Si(110):H (1 H per top Si), etch step (*Si)(*SiH)2Si(OH) + H2O(g) + H2O(g) → (*Si)(*SiH)Si(OH)2 + *SiH2 + H2O(g) (H2O breaking the Si-Si chain bond, with a second H2O as the proton's relay), simulation box with 1.25 nm² in-plane area / HSE06-D3(BJ)//r2SCAN+rVV10 (remark: r2SCAN+rVV10 missed its lab check on barriers; a lower path may exist) / Ea (from the adsorbed state) 2.47 eV / saddle-point energy relative to the separated-reactant asymptote 1.67 eV / transition-state energy relative to the adsorbed products 1.64 eV